DFT results

- amorphous InGaZnO4 with 6.9 OH per nm², C atom (bonded to H and 2 C; one of 4 alike) of intact adsorbed InCp, coverage 0.86 per nm²: r²SCAN+rVV10 (remark: one small patch, and a learned potential made the glass; the surface is metastable, as it has a lower form; partly dissociated, with a bond stretched by over 18%) length of the C–H bond 1.08 Å, shortest C–C bond 1.39 Å, longest C–C bond length 1.43 Å, height above the topmost non-hydrogen atom of the adsorbate-free surface -0.8 Å
- substitutional Ge impurity at a lattice site 2.5 Å beneath the (111) surface of Mo: rev-vdW-DF2 (remark: this method missed its lab check on pure metals) substitution energy of Ge for Mo relative to bulk Ge and bulk Mo 0.54 eV, seg. energy (ref. like site at depth 5.2 Å, negative favors this site) 0.12 eV
- reaction Ru(dmbd)(CO)3* + O* → Ru(dmbd)(CO)2* + CO2* on Ru(10-11), dmbd: 2,3-dimethylbutadiene: harmonic transition-state theory on rev-vdW-DF2 (remark: this method missed its lab check on barriers; only an estimate, as no saddle converged) common logarithm of the rate constant of the forward reaction in s⁻¹ per site, at 200 °C and unit coverages -4.3, common logarithm of the rate constant of the forward reaction in s⁻¹ per site, at 300 °C and unit coverages -1.2, common logarithm of the rate constant of the forward reaction in s⁻¹ per site, at 400 °C and unit coverages 1.0, log₁₀(k_−1/s⁻¹), reverse step, per site with θ = 1 for each reacting adsorbate, T = 300 °C 5.4
- α-cristobalite SiO2(101) with 4.9 single silanols per nm², reaction O-H* + Mo(NtBu)2(NMe2)2 → O-Mo(NtBu)2(NMe2)* + HNMe2 (first ligand exchange), 1.63 nm² cell: rev-vdW-DF2//r²SCAN+rVV10 (remark: not checked against measurements) adsorption energy before reaction, E(adsorbed) − E(separated) -1.13 eV, overall reaction energy, from separated reactants to separated products -1.08 eV, ΔE_rxn from the separated reactants to the separated products, at the most favourable site found -1.23 eV, energy of the adsorbed products relative to the separated reactants, before desorption -1.47 eV, E_des of the gaseous product 0.39 eV